First-principles data

* tetragonal TaGaAl2 (I4/mmm, #139): r2SCAN average Bader volume of Ta 20.6 Å³, average Bader volume of Ga 16.9 Å³, average Bader volume of Al 12.5 Å³
* tetragonal SrCaZn (P4/nmm, #129): r2SCAN Ca quadrupolar coupling magnitude 0.789 MHz, Ca NQR frequency ν_NQR (highest line) 0.169 MHz, EFG tensor eigenvalue Vzz for Zn -0.16 ×10²¹ V/m², EFG asymmetry parameter η at the Zn site 0.00, Zn quadrupolar coupling magnitude 0.477 MHz, Zn NQR frequency ν_NQR (highest line) 0.143 MHz